DFT results

compound, symmetry, case, method, remark, result
Y4Co4SiGe3, I4mm, -, LDA, doubtful: it includes the strain energy of another functional's geometry, mixing energy relative to YCoSi and YCoGe in the P4/nmm structure 1.177 meV per atom
BaPbTe2, R3m, -, LDA, -, average electron effective mass 0.23 m₀
BiSbSeTe2, P2/m, under uniaxial strain of -1.5% in the [010] direction, PET-OMAD-S+D3(BJ) (machine-learned potential), -, wavenumber of the lowest-lying optical phonon at the Brillouin zone centre (negative if imaginary) 47.68 cm⁻¹
TiCo4Ge3, I4/mmm, -, SOGGA, -, heat of formation -0.38 eV atom⁻¹
Ag2WSe4, I-42m, -, BEEF-vdW, doubtful: it relaxed to a cell whose proportions differ from the given one's by over 8%, wavenumber of the lowest-lying optical phonon at the Brillouin zone centre (negative if imaginary) 35.29 cm⁻¹
W3TiV2C6, P3m1, -, r2SCAN+SOC, -, cell volume per atom 9.9 Å3/atom
KZrO3, C2/m, -, r2SCAN, without LO-TO splitting, maximum zone-center phonon frequency (no LO-TO splitting) 967 cm⁻¹
Ga3AlAs3N, Pmm2, with the lattice vectors of Ga3AlP3N, HSE06, -, theoretical VBM–CBM gap 0.00 eV